crystal	symmetry	system	method	result
CuY3GeSe7	No. 173	-	r2SCAN meta-GGA	rms displacement along one axis (Y, 0 K) 4.3 pm; rms displacement along one axis (Y, 300 K) 10.2 pm
CdMgGe2As4	No. 82	free carriers (electrons)	r2SCAN + spin-orbit coupling	highest power factor over relaxation time (300 K) 5.8 ×10¹⁰ W/(m K² s); highest power factor over relaxation time (600 K) 23 ×10¹⁰ W/(m K² s); highest power factor over relaxation time (900 K) 48 ×10¹⁰ W/(m K² s)
PrHo3S6	P21/m	-	r2SCAN meta-GGA	highest phonon frequency 351 cm-1; highest longitudinal phonon frequency at gamma 351 cm-1; mean phonon frequency 184 cm-1; Debye temperature of the mean phonon frequency 354 K; widest phonon gap 8 cm-1; zero point energy 34.3 meV/atom
Te3SeO8	No. 2	mobile holes (h⁺)	r2SCAN + spin-orbit coupling	Seebeck coefficient at 900 K (doping 1e+18 per cm³) 766 μV/K; Seebeck coefficient at 900 K (doping 1e+19 per cm³) 568 μV/K; Seebeck coefficient at 900 K (doping 1e+20 per cm³) 369 μV/K; Seebeck coefficient at 900 K (doping 1e+21 per cm³) 172 μV/K